Computed values

crystal, space group, system, method, remark, "ideal tensile strength (ITS, first local maximum in true stress) [GPa]", engineering tensile strain at peak stress [%], relative change in theoretical tensile strength σth vs. the pure host [%]
Si, "Fd-3m, No. 227", "ordered Sn-for-Si substitution (1 per 32 Si sites), cell formula Si31Sn, SG I-43m, charge 0, tensile axis [111], other σij = 0", DFT (PBEsol), not checked against measurements; earlier instabilities weren't tested, 19.4, 17.5, -3.9
AlN, "P63mc, No. 186", "ordered S-for-N substitution (1 per 8 N sites), wurtzite, charge-neutral Al8N7S supercell, space group P3m1, uniaxial tension along [0001], other stress components relaxed", RPBE, not checked against measurements; earlier instabilities weren't tested, 24.9, 11.2, -29.8